Experimentally, KWSbO6 (pyrochlore-related, Fd-3m) has a density of 5.4886 g/cm³ (powder, calculated from X-ray cell). We ran r²SCAN on KWSbO6 (space group Ima2) and found that its D_calc is 5.34 g/cc, its E_hull (compound itself excluded from the hull) is -27 meV/atom and its E_coh is 5.20 eV per atom.